Computed values

HSE06 run on orthorhombic Mg2C3 (space group Pnnm), point defect Re_Mg, 1 in 16 (remark: doubtful: it includes the strain energy of another functional's geometry) finished: substitution energy = 4.30 eV
vdW-DF3-opt1 run on orthorhombic Pt2MoSi3 (space group Pmc21), point defect W_Mo, 1 in 4 finished: substitution energy = 0.52 eV
r2SCAN run on AlB2-type VB2 (space group P6/mmm), N substituting for B, 1 in 16 finished: substitution energy = 3.64 eV
PET-OMAD-S (machine-learned potential) run on Cd4Zn4S7Te (space group Pm), Al substituting for Zn (site 1 of 4), 1 in 8 finished: substitution energy = -0.20 eV
PET-OMat-S (machine-learned potential) run on YCuSi (space group P63/mmc), Zn substituting for Si, 1 in 8 finished: substitution energy = 1.29 eV
PET-OMat-S (machine-learned potential) run on tetragonal Al6NiRu5 (space group P4/mmm), point defect Mn_Ru (site 3 of 3), 1 in 20 finished: substitution energy = 0.50 eV
r²SCAN+rVV10 run on tetragonal CuAg2AsS4 (space group I-4), point defect Hg_Ag (site 1 of 2), 1 in 8 finished: substitution energy = 0.75 eV
MACE-MPA-0 (machine-learned potential) run on orthorhombic Pt3Ti5 (space group Cmmm), point defect Zn_Pt (next to 4 Pt and 8 Ti), 1 in 12 finished: substitution energy = 1.48 eV
PBEsol run on Sr2CuO2Cl2 (space group I4/mmm), I substituting for Cl, 1 in 10 finished: substitution energy = 1.43 eV
r2SCAN run on V3C2 (space group Cmcm), Ti substituting for V (4-fold site), 1 in 18 finished: substitution energy = -0.11 eV
PBEsol run on trigonal In4Au3Sb2 (space group P3m1), point defect Zn_Au (next to 7 In and 1 Sb), 1 in 12 (remark: doubtful) finished: substitution energy = 0.83 eV
PBEsol run on monoclinic In4PdSr (space group P21/m), point defect La_Sr, 1 in 4 finished: substitution energy = -0.51 eV